- alpha-AlF3 (01-12), 6-fold coordinated site, reaction Al(NMe3)* + NMe3(g) → Al(NMe3)2* at a top Al atom (originally bonded to 6 F), surface unit cell of 1.92 nm²: HSE06-D3(BJ)//r2SCAN+rVV10 (remark: not checked against measurements; a state may be metastable) energy change on ligand uptake 0.31 eV
- Al2O3 film on the Al0.25Ga0.75N(0001) substrate, N atom (bonded to 3 Al at 1.81 to 1.82 Å; 0.0 Å from the defect's centre; 1.3 Å into the Al0.25Ga0.75N from the interface at the N face (000-1) of Al0.25Ga0.75N) at an N dangling bond (backed by three Al) (charge -1; 1.3 Å into the Al0.25Ga0.75N from the interface at the N face (000-1) of Al0.25Ga0.75N) in a stack: r2SCAN ΔSCF on HSE06 geometries (remark: atoms' shifts narrowly missed their lab check; one small model of the interface; the glass has partly ordered) shift in the nitrogen 1s core-electron binding energy from its mean inside the pristine Al0.25Ga0.75N -2.08 eV
- m-zirconium oxide, nearest-neighbor Ge_{Zr}–Hf_{Zr} pair, charge -1, spin 1/2, about C1 symmetry, nucleus: O with 3 Zr at 2.08 to 2.19 Å, 2.57 Å from the atom with the most spin: hybrid DFT (HSE06) (remark: this charge is never the stable one) isotropic part of the ¹⁷O hyperfine tensor -32.7 MHz, axial component of the ¹⁷O hyperfine tensor, (A∥ − A_iso)/2 -4.89 MHz, ¹⁷O nuclear quadrupole coupling e²Qq/h -1.09 MHz, ηQ 0.14, Voronoi spin population of the atom 0.042 electrons, spin-up minus spin-down s occupation in the atom's PAW sphere 0.004 electrons
- am-In2O3, O atom (neighbours In at 2.10 Å (which has 5 O), In at 2.15 Å (5 O), In at 2.17 Å (6 O), In at 2.18 Å (6 O)), melt-quench model no. 6, without defects: DFT (r2SCAN) (remark: not checked against measurements; a learned potential made the glass) O 1s XPS binding energy shift (initial-state approximation) referenced to the mean of all O sites in the defect-free film 0.35 eV
- an extra W atom in amorphous HfO2, charge +6, Fermi level at mid-gap, mean over cells' lowest sites: DFT (r2SCAN) (remark: not checked against measurements; a learned potential made the glass) dissolution energy relative to bulk W 1.73 eV, solution energy relative to an isolated W atom -6.20 eV
- gas-phase formation of Al(SiCl3)(CH3)2 and SiCl3CH3 from Al(CH3)3 and Si2Cl6 by silylation: ωB97M-V//ωB97X-D3(BJ) Eckart transmission coefficient for the highest-energy transition state at 100 °C 1, Eckart transmission coefficient for the highest-energy transition state at 200 °C 1, Eckart transmission coefficient for the highest-energy transition state at 300 °C 1, Eckart transmission coefficient for the highest-energy transition state at 400 °C 1
- interstitial H in amorphous In-Sn-O with an In/Sn atomic ratio of 1/1: HISS (remark: a learned potential made the glass; not checked against measurements; in r2SCAN it would probably ionise first at some sites; a larger cell would probably lower r2SCAN's barrier at some sites) site-to-site variation (standard deviation) of the lowest single-step migration energy, H moving among metals at charge -1 0.37 eV
- zinc-blende ZnSe (F-43m, no. 216), As_{Se}, spin magnetic moments of 0 and 1 μB in charge states +1 and 0, respectively: hybrid DFT (HSE06) (remark: one vibration describes it poorly; such barriers missed their lab check, and real ones can be far lower) height of the crossing point above the initial-state minimum in the configuration coordinate diagram, electron capture at q = +1 0.00 eV